{"compound": "Mg3PdAl4(HPO4)4(PO4)4·8H2O", "space_group": "P1", "method": "HSE", "calculated band gap E_g [eV]": 3.7}
{"compound": "PbK2Te2", "space_group": "Cmc21", "method": "HSE", "calculated band gap E_g [eV]": 1.5}
{"compound": "PbNb2O6", "space_group": "C2/m", "method": "HSE", "calculated band gap E_g [eV]": 3.7}
{"compound": "SnSi23Se48", "space_group": "C2", "method": "rev-vdW-DF2", "calculated band gap E_g [eV]": 1.3}